Compound & Symmetry & Case & Theory & Remark & Result \\
\hline
bare cubic TaN(100), distorted & - & surface Ta atom (bonded to 5 N, and to F of the adsorbate; 0.6 Å below the adsorbate-free surface's top heavy atom; one of 3 alike) beside intact adsorbed WF6, coverage 0.65 per nm² & r2SCAN on r2SCAN+rVV10 geometries & the thin slab distorts; the surface is metastable, as it has a lower form; a lower magnetic state wasn't used; a bond of the surface opens & ground-state partial charge on Ta from Bader analysis 1.99 e; atoms-in-molecules (AIM) charge on Ta with the core vacancy present and its charge counted 1.49 e; range of initial-state Ta 4f7/2 core-level shifts among like atoms (max − min) 0.17 eV \\
tetragonal Al$_3$Ru$_2$ & I4/mmm & vacancy-mediated migration of Ta, on Al's site, paired with a vacancy of Al & DFT-r2SCAN & - & Bader charge on Ta at the saddle point 0.76 e; Ta magnetic moment at the saddle point 0 μ_B; transition-state relaxation volume -3.2 Å3; shortest Ta–Ru separation in the transition-state geometry 2.46 angstrom; shortest Ta–Al separation in the transition-state geometry 2.67 angstrom \\
hexagonal Ti$_3$SiC$_2$ & P6$_3$/mmc & vacancy-mediated migration of Ta, starting from Ta on Si's site and a vacancy of Si, whose lowest pair has Ta moved to Ti's site & DFT-r2SCAN & - & Bader charge on Ta at the saddle point -0.56 e; Ta magnetic moment at the saddle point 0 μ_B; transition-state relaxation volume 4.7 Å3; shortest Ta–Ti separation in the transition-state geometry 2.51 angstrom; shortest Ta–Si separation in the transition-state geometry 2.57 angstrom; shortest Ta–C separation in the transition-state geometry 3.25 angstrom \\
TiB2 & P6/mmm & Ta migration by the interstitial mechanism & DFT-r2SCAN & - & Bader charge on Ta at the saddle point 0.58 e; Ta magnetic moment at the saddle point 0 μ_B; transition-state relaxation volume 27.6 Å3; shortest Ta–Ti separation in the transition-state geometry 1.98 angstrom; shortest Ta–B separation in the transition-state geometry 2.03 angstrom \\
ordered Hf$_{0.5}$Zr$_{0.5}$O$_2$ & Pc & La$_{Hf}$-Ta$_{Hf}$, polar orthorhombic phase, Hf and Zr in alternate (001) planes, charge 0, atom: Ta with 7 O at 1.88 to 2.24 Å, part of the defect & DFT-r2SCAN & - & ground-state q$_{Bader}$(Ta) 2.92 e \\
Ta interstitial in hydrogenated amorphous silicon nitride (a-SiN:H, 20 at.% H) & - & charge +4, mean over cells' lowest sites & DFT-r2SCAN & the glass is a bond-switching model; the guest binds to a flaw of the glass in some cells & electrons lost by Ta according to Bader charge analysis 2.34 e; net spin moment 1 μ_B \\
(0001)-oriented hexagonal La$_2$O$_3$ with a hydroxylated surface carrying 10.0 OH sites per nm² & - & Ta atom (in C6H19N3OTa; bonded to 3 N and O, and to 2 O of the surface) of the adsorbed product of the step O-Ta(NMe2)4* + H2O → O-Ta(NMe2)3(OH)* + HNMe2 (earlier: Ta(NMe2)5 binds at O-H and loses NMe2 as HNMe2), coverage 0.83 per nm² & r2SCAN on r2SCAN+rVV10 geometries & one of several forms of this termination; the surface is metastable, as it has a lower form; the product may have lower forms; a little less sure, as it converged slowly & atoms-in-molecules (AIM) charge on Ta with the core vacancy present and its charge counted 2.54 e; core-hole-induced increase in the adsorbate's Bader electron count (overestimates CT) 0.39 \\
RhSi & Pnma & Ta migration by the interstitial mechanism, axes b < a < c & DFT-r2SCAN & - & Bader charge on Ta at the saddle point 1.21 e; Ta magnetic moment at the saddle point 0 μ_B; transition-state relaxation volume 29.2 Å3; shortest Ta–Rh separation in the transition-state geometry 2.38 angstrom; shortest Ta–Si separation in the transition-state geometry 2.39 angstrom \\